First-principles data

- PdNb2S6 (palladium niobium sulfide) in C2/m, #12, P dopant on a S site (site 1 of 3), sublattice concentration 1/18: r2SCAN+D3(BJ) density of states within about 0.4 eV of the Fermi level 0.162 states/eV per atom
- YRuIrSi2 in I-4m2: DFT-PBEsol density of states within about 0.4 eV of the Fermi level 0.349 states/eV per atom, shear modulus (Hill average) 103.8 GPa, Young's modulus (Hill average) 261.0 GPa, elastic constant C11 318.0 GPa, elastic constant C12 132.3 GPa, elastic constant C13 106.1 GPa
- Hf-Zr-Ru compound Hf5ZrRu6 in Cmmm, #65, neutral antisite Zr on the Hf sublattice (site 3 of 3), supercell size: 36 atoms: DFT-PBEsol density of states within about 0.4 eV of the Fermi level 0.291 states/eV per atom
- Mg-Nb-Rh-In compound Mg2NbRh4In in P4/mmm, #123: HSEsol density of states within about 0.4 eV of the Fermi level 0.223 states/eV per atom